Calculated properties

compound	space group	system	method	remark	result
YTe₃	Cmcm	-	linear response in PBEsol	-	electron-phonon coupling parameter λel-ph 0.36
Sn₂B₃N₃F₄	P1	-	HSE06 hybrid DFT	-	formation energy from the elements -1.77 eV per atom
(311)-oriented TiPtPb surface	F4̄3m	-	r2SCAN meta-GGA	may be polar	surface energy per unit area 1.58 J/m2
TmZr3	P63/mmc	-	r2SCAN meta-GGA	-	fraction of the positive contribution to thermal expansion canceled by modes with negative Grüneisen parameters at 300 K (r2SCAN) 0.00 %; mean linear thermal expansion coefficient at 300 K within the full quasi-harmonic approximation (r2SCAN) 7.1 ppm/°C
Be2SiCN4	I-42m	-	r2SCAN meta-GGA	-	shear modulus 240 GPa; Young's modulus of elasticity 563 GPa
alpha-V₂O₅	Pmmn	-	r2SCAN meta-GGA	-	net magnetic moment μ 0.00 μ_B/atom
PbTi₂GeW₂O₁₂	Pc	-	r2SCAN with the gap of HSE06, with independent particles	-	k (film, λ = 532 nm) 0.00; optical constant n of the film at a wavelength of 532 nm 2.70
Ba₃BiN	R3̄m	temperature: 300	Boltzmann equation in r2SCAN+rVV10	-	average lattice thermal conductivity at 300 K from the Boltzmann transport equation with r2SCAN 0.57 W/(m·K); minimum over directions of the lattice thermal conductivity κl at 300 K from r2SCAN Boltzmann transport 0.44 W/(m·K); highest-to-lowest directional ratio of lattice thermal conductivity κl at 300 K obtained by solving the BTE with r2SCAN force constants 1.95; average phonon linewidth-to-frequency ratio at 300 K from the Boltzmann transport equation with r2SCAN 7.29 %; coherence fraction κC/(κP + κC) at 300 K from r2SCAN BTE calculations 45.46 %
Rh₄Pd₄Ge	I4/mmm	-	r2SCAN meta-GGA	-	crystal density 11.72 g/cm3; decomposition energy (negative if stable) 151 meV per atom; D(EF) 1.19 per eV per atom
Cu₂V₂O₇	Pnma	-	r2SCAN+U	-	shear modulus 29 GPa; Young's modulus of elasticity 73 GPa
Li₅MgZnAs₃	P6₃mc	-	a fit to the RPA's screening (on r2SCAN's bands)	-	screening parameter μ 1.13 Å⁻¹
BaVO₃	C222₁	-	r2SCAN+U	-	net magnetic moment μ 0.20 μ_B/atom